Calculated properties

a parallel bilayer of CdBr2 in AbC BcA stacking, sites lettered from the bottom, anions in capitals | DFT-LDA (remark: not checked against measurements) | theoretical electronic band gap 2.99 eV
Ca-Si co-doped wurtzite GaN with 16.7% Ca and 16.7% Si on the cation sites, (0001) film, 0% biaxial strain, one Ga$_{32}$Ca$_8$Si$_8$N$_{48}$ SQS | r2SCAN meta-GGA (remark: the same calculation in HSE06 missed its lab check) | theoretical electronic band gap (counting any defect levels) 1.78 eV
Al-doped ferroelectric orthorhombic ZrO$_2$ (Pca2_1) with 12.5% of the cations substituted, the dopants clustered on neighboring sites and charge-compensating vacancies on 3.12% of the O sites, Zr$_{28}$Al$_4$O$_{62}$ cell at zero stress, coherent polarization reversal along the Pbcm pathway, O ions moving across the cation planes | HSE06 on r2SCAN+rVV10 geometries | theoretical electronic band gap (at the transition state) 5.03 eV
t-phase HfO$_2$ (space group P42/nmc) with 6.25 cation% La and 6.25 cation% P, stress-free, Hf$_{28}$La$_2$P$_2$O$_{64}$ SQS supercell, one configuration | r2SCAN+rVV10 (remark: not checked against measurements; the tetragonal cell is distorted, and is tetragonal only on average) | theoretical electronic band gap (counting any defect levels) 4.91 eV
P21/c monoclinic phase of Hf$_{0.75}$Zr$_{0.25}$O$_2$ with Ga dopants at 12.5% of cation sites and charge-neutralizing O vacancies at 3.12% of sites, stress-free, Hf$_{21}$Zr$_7$Ga$_4$O$_{62}$ SQS supercell, one configuration | r2SCAN+rVV10 (remark: not checked against measurements) | theoretical electronic band gap (counting any defect levels) 4.18 eV
P21/c monoclinic Hf$_{0.5}$Zr$_{0.5}$O$_2$ in which Se occupies 1.56% of the anion sites, stress-free, Hf$_{16}$Zr$_{16}$O$_{63}$Se SQS supercell, one configuration | DFT-LDA (remark: not checked against measurements) | theoretical electronic band gap (counting any defect levels) 2.63 eV
SWSe/SeWS bilayer of Janus WSSe in the AbA BcB configuration, layers pressed together at 8 GPa, registry given from bottom to top, anions as capital letters | rev-vdW-DF2 with spin-orbit coupling (remark: not checked against measurements) | theoretical electronic band gap 1.00 eV
6-layer stack of BN in Ab Bc Ca Bc Ab Bc stacking, stacking written from the bottom layer up, anion sites capitalized | DFT-LDA (remark: not checked against measurements) | theoretical electronic band gap 3.98 eV
Ca-Zr co-doped wurtzite GaN with 16.7% Ca and 16.7% Zr on the cation sites, (0001) film, 0% biaxial strain, one Ga$_{32}$Ca$_8$Zr$_8$N$_{48}$ SQS | r2SCAN+rVV10 (remark: the same calculation in HSE06 missed its lab check) | theoretical electronic band gap (counting any defect levels) 1.70 eV
Be-Ge co-doped wurtzite GaN with 4.17% Be and 4.17% Ge on the cation sites, stress-free, Ga$_{44}$Be$_2$Ge$_2$N$_{48}$ SQS supercell, one configuration | HSE06 hybrid DFT (remark: this method missed its lab check) | theoretical electronic band gap (counting any defect levels) 3.21 eV
layered hexagonal (held flat) AlN with Mg on 12.5% of the cation sites and Zr on 12.5% of the cation sites, with the dopants filling whole columns along c, stress-free, Al36Mg6Zr6N48 cell | HSE06 on r2SCAN+rVV10 geometries (remark: this method missed its lab check) | theoretical electronic band gap (counting any defect levels) 3.04 eV
polar orthorhombic (Pca21) HfO$_2$ with Sr on 6.25% of the cation sites and compensating vacancies on 3.12% of the O sites, film orientation (001), +2% biaxial strain, single quasi-random Hf$_{30}$Sr$_2$O$_{62}$ supercell, lowest unconstrained path located for switching 32 formula units | HSE06 on r2SCAN+rVV10 geometries | theoretical electronic band gap (at the transition state) 5.49 eV
C-doped CaTiO$_3$ perovskite (1 C replacing Ti per 8 f.u.), fully relaxed, space group P1 | DD-PBE0 on r2SCAN+rVV10 geometries (remark: not checked against measurements) | theoretical electronic band gap 4.28 eV
polar orthorhombic (Pca21) HfO$_2$ with Ba on 6.25% of the cation sites and compensating vacancies on 3.12% of the O sites, (111) epitaxial film, biaxial strain of 0%, alloy modelled by one Hf$_{30}$Ba$_2$O$_{62}$ SQS, spatially uniform switching by oxygen transit through the metal planes, via Pbcm | HSE06 on r2SCAN+rVV10 geometries | theoretical electronic band gap (at the transition state) 5.11 eV
antipolar Pbca phase of HfO$_2$ with uncompensated oxygen vacancies at 3.12% of the oxygen sites, lattice-matched to the (001) plane of the polar phase at +2% biaxial strain, in its own lowest-energy orientation, Hf$_{32}$O$_{62}$ supercell | r2SCAN+rVV10 (remark: not checked against measurements) | theoretical electronic band gap (counting any defect levels) 1.58 eV
P42/nmc-phase Hf$_{0.5}$Zr$_{0.5}$O$_2$ whose cation sites are 6.25% Ba and whose O sites are 3.12% vacant, the vacancies compensating the dopant, epitaxially strained to the (111) plane of the polar phase at +2% biaxial strain, in its own lowest-energy orientation, single Hf$_{15}$Zr$_{15}$Ba$_2$O$_{62}$ SQS | HSE06 on r2SCAN+rVV10 geometries (remark: not checked against measurements; the tetragonal cell is distorted, and is tetragonal only on average) | theoretical electronic band gap (counting any defect levels) 5.31 eV
wurtzite ZnS with 16.7% Cd on the cation sublattice, stress-free, Zn$_{40}$Cd$_8$S$_{48}$ SQS supercell, one configuration | HSE06 on r2SCAN+rVV10 geometries (remark: this method missed its lab check) | theoretical electronic band gap (counting any defect levels) 3.18 eV
zb-BeO:Mg with Mg on 33.3% of cation sites, stress-free, Be$_{32}$Mg$_{16}$O$_{48}$ SQS supercell, one configuration | HSE06 on r2SCAN+rVV10 geometries (remark: this method missed its lab check) | theoretical electronic band gap (counting any defect levels) 7.02 eV
wurtzite GaN with Sr on 4.17% of the cation sites and Ge on 4.17% of the cation sites, stress-free, one quasi-random Ga44Sr2Ge2N48 cell, uniform polarization reversal through the layered hexagonal structure | HSE06 on r2SCAN+rVV10 geometries | theoretical electronic band gap (at the transition state) 2.46 eV